Simulation summary

Ba₂LuH₃O₂ (Cccm) | DD-r2SCANH with spin-orbit coupling | excess of the least direct gap over the band gap by DD-r2SCANH 0.20 eV
Zr₇Nb₆N₁₅ (C2/m) | DFT (r2SCAN) | magnetic moment 0.00 μB per atom
Y2Cu8InSn (P-4m2), (100) surface | DFT (r2SCAN) | surface energy 1.23 J/m²
ZrTaC2 (R-3m) | DFT (PBEsol) | density 10.47 g/cm³ | energy above competing phases -18 meV/atom | states at Fermi level 0.28 per eV per atom
TiAu3 (I4/mmm) | DFT (r2SCAN) | shear modulus 45 GPa | Young's modulus 123 GPa
Gd₂RuO₆ (P-3), neutral Va_O center | DFT (r2SCAN) | change of the net moment by a vacancy 0.04 μB
GdAg₇Mn₇InF₄₈ (P1) | r2SCAN+U | energy above competing phases 24 meV/atom
Zr2Tl2N (P-3m1) | DFT (r2SCAN) | magnetic moment 0.00 μB per atom
Ti₄O₄N (I4/m), face: (0 0 1) | DFT (r2SCAN) | mean surface energy of the equilibrium shape 1.40 J/m² | share of the equilibrium shape on its main form of face 57 % | flatness of the equilibrium shape 1.18 | elongation of the equilibrium shape 1 | sphericity of the equilibrium shape 0.85 | formation energy of a 5 nm particle -2.639 eV per atom
MgSiSb2 (I-42d) | DD-RSH-CAM with spin-orbit coupling | calculated excess of the least direct gap over the band gap by DD-RSH-CAM 0.03 eV
Ba₃Zr₂TiO₉ (P-3m1) | hybrid DFT (HSE06) | formation energy -3.35 eV per atom
ordered Sr₀.₅Ca₀.₅HfO₃ (Pmc2₁) | DD-RSH-CAM with spin-orbit coupling | calculated band gap 7.39 eV